Simulation summary

RPA@r2SCAN predicts that Mo$_{2}$Cr$_{4}$V [C2/m, #12] (remark: doubtful: it includes the strain energy of another functional's geometry) has an energy of mixing ΔE$_{mix}$ (reference states: VMo$_{6}$ and VCr$_{6}$, both in space group R-3m) of 36.31 meV atom⁻¹.